DFT results

We ran rev-vdW-DF2//r2SCAN+rVV10 on the etch step (*O)SiF3 + HF(g) → *OH + SiF4(g) (HF breaking the last Si-O back bond; once the site has reacted with 2 HF) on amorphous SiO2 with a surface concentration of 1.4 free –OH sites/nm² (at the Si atom initially coordinated to three F at 1.56, 1.57 and 1.58 Å and one O at 1.59 Å, breaking the 1.59 Å bond, 1.45 nm² supercell) (remark: not checked against measurements; one patch of a glass that a learned potential made; one site of one small amorphous model; the surface is metastable, as it has a lower form) and found that its adsorption energy before reaction (negative if bound) is -0.44 eV, its reaction energy (from the separated reactants to the separated products) is -0.02 eV, its reaction energy (from the separated reactants to the separated products, at the best site found) is -0.15 eV, its reaction energy (from the separated reactants to the adsorbed products, before desorption) is -0.19 eV and its desorption energy of the gaseous product is 0.16 eV. When the etch step (*Si)2SiCl2 + F(g) → (*Si)SiCl2F + *Si• (F• breaking the Si-Si back bond; once the site has reacted with 1 Cl2) on Si(111), with one Cl on each top Si atom (1.15 nm² cell) is calculated with RPBE//r2SCAN+rVV10 (remark: not checked against measurements; an adsorbed atom starts beneath the surface; includes the strain of a crowded layer), the adsorption energy before reaction (negative if bound) is -0.54 eV.